First-principles data

## TiMoS4 (P-6m2)
optB88-vdW results
electronic DOS in a window of about ±0.4 eV centered on the Fermi energy: 0.211 states/eV per atom

## Ta2NbWC4 (P3m1, #156), Zr-on-Ta substitution (site 2 of 2), 1 in 8
DFT (PBE) results
electronic DOS in a window of about ±0.4 eV centered on the Fermi energy: 0.239 states/eV per atom

## Sc2YN3 (I4/mmm, #139)
DFT (PBEsol) results
formation energy per atom: -1.96 eV per atom

## Ga8Se5S3 (P3m1), Si substituting for Ga (site 5 of 8), 4.17% Si
DFT (LDA) results
remark: doubtful
cell spin magnetic moment: 0.001 μ_B
largest local magnetic moment (spin contribution): 0.000 μ_B

## AlGa3N4 (P-43m, #215)
PET-OMat-S (machine-learned potential) results
shear modulus (VRH average): 110.4 GPa
E_VRH: 273.1 GPa
ΔH_mix relative to GaN (F-43m) and AlN (F-43m): 1.804 meV atom⁻¹
Voigt-Reuss-Hill Poisson ratio ν_VRH: 0.237
Vickers hardness HV from an empirical formula: 16.67 GPa
polycrystalline longitudinal elastic wave velocity vl: 7.781 km/s

## SnGe2ZnO4 (Pmm2, #25)
rVV10 results
mean bond length at the Ge site for 4-fold coordination: 2.138 Å

## VBGe2(11-20) slab (P3m1, #156), 5.4 Å film
DFT (PBEsol) results
mean nearest-neighbour distance: 2.066 Å
separation of the film's two opposite outermost atomic planes: 4.235 Å
separation of the closest pair of atoms: 1.734 Å

## In2Ga4Sb3As3 (P3m1)
DFT (PBE) results
cell parameter a: 4.320 Å
unit-cell edge length c: 21.36 Å